First-principles data

r2SCANh predicts that Ba2YInSe5 in Cmc21 has an energy of formation of -1.98 eV/atom.

Measurements on ZnCu (Pm-3m) find a formation enthalpy of -24.1 kJ/mol, or -0.125 eV/atom (ordered). DFT (r2SCAN) predicts that beta-brass (ZnCu) in Pm3̄m, No. 221 has an energy of formation of -0.11 eV/atom.

DFT (r2SCAN) predicts that Zr4C2O in C2/m has a bulk modulus of 175 GPa.

a hydrogen-like model (on r2SCAN's band mass) gives interstitial C in Bi2O2Te in I4/mmm (remark: a hydrogen-like estimate) a defect's donor level, below the conduction-band bottom of 0.00 eV and a defect's deepest level, from the nearer band edge of 0.00 eV.

DFT-PBEsol predicts that CoNiSi₄ (cobalt nickel silicide) in R3̄m, No. 166 has a density of 5.03 g/cm³, an energy above competing phases of -21 meV/atom and a states at Fermi level of 0.18 per eV per atom.

DFT (r2SCAN) gives Lu₂BiO₂ (lutetium bismuth oxide) in I4/mmm, No. 139 a volume of 19.0 Å³/atom.

r2SCAN+rVV10 predicts that a (001)-oriented ordered SrHf₀.₇₅Ti₀.₂₅O₃ surface in Im3̄m, No. 229 has a surface energy of 1.41 J/m2.

HSEsol predicts that AuCsGeSe₃ in C2/m, No. 12 has a calculated least direct gap of 1.94 eV, a calculated band gap with spin-orbit coupling of 1.89 eV, a density of 5.48 g/cm³ and an energy above competing phases of -23 meV/atom.

r2SCAN+rVV10 predicts that NaGeTe2 in P-1 has a net moment of 0.00 μB/atom.

DFT (r2SCAN) gives nickel beryllide (NiBe) in Pm3̄m, No. 221 a calculated band gap of 0.00 eV.

DFT (r2SCAN) predicts that the (100) facet of Ca₇Al₃N₂ (calcium aluminum nitride) in Cmmm, No. 65 (remark: on (100), nearest to Ca) has a barrier to splitting adsorbed H2 in r2SCAN of 0.04 eV and a transition-state energy for splitting H2 in r2SCAN of -0.02 eV.

DFT (r2SCAN) predicts that CaLaGe₂ (calcium lanthanum germanide) in Amm2, No. 38 has an energy of formation of -0.83 eV/atom.

DFT (r2SCAN) gives the (011) facet of Mn₃Fe₉Rh intermetallic in P1, No. 1 a surface energy of 2.47 J/m2.

DFT (r2SCAN) gives the (011̄2) facet of calcium orthotellurate (Ca₃TeO₆) in R3̄, No. 148 (remark: on (01−12), with the saddle 0.02 eV below the gas) a barrier to splitting gaseous H2 in r2SCAN of 0 eV.

DFT (r2SCAN) gives Mo3Al8 in C2/m a bulk modulus of 153 GPa.

DFT (r2SCAN) predicts that Zr₅GeSb₃ in P6₃/mcm, No. 193 has a volume of 21.2 Å³/atom.